Calculated properties

| compound | symmetry | system | functional | remark | energy relative to the ferromagnetically initialized state [meV per Fe atom] |
|---|---|---|---|---|---|
| ordered FeIn<sub>0.5</sub>Ga<sub>1.5</sub>Se<sub>4</sub> | C2 | ferromagnetic (001) planes stacked antiferromagnetically | WC | doubtful: it includes the strain energy of another functional's geometry | 7.77 |
| LaTa<sub>2</sub>Fe<sub>3</sub> | P4/mmm | ferromagnetic (110) planes stacked antiferromagnetically | r2SCAN | doubtful: it includes the strain energy of another functional's geometry | -8.88 |